Calculated properties

formula	symmetry	system	theory	DOS near EF (about ±0.4 eV) [states/eV per atom]
Ti5Rh3	P63/mcm	neutral Rh vacancy, 32-atom cell	DFT-LDA	1.335